HSE06 on r²SCAN geometries predicts that an In atom (bonded to 5 O; 3.42 Å from the defect) at interstitial H (charge -1; as a hydroxyl; nearest metals Ga at 2.2 Å, In at 2.6 Å, In at 2.6 Å, Zn at 2.9 Å and In at 3.4 Å) in amorphous InGaZnO4 quenched at 270 K/ps (remark: such values missed their lab check, which had only other elements; a learned potential made the glass; it may ionize in a larger cell; metals trap two of the electrons, and in HSE06 such forms are almost never as stable as charge +1) has a ¹¹⁵In quadrupole coupling C_Q (eQV_zz/h) of 179 MHz.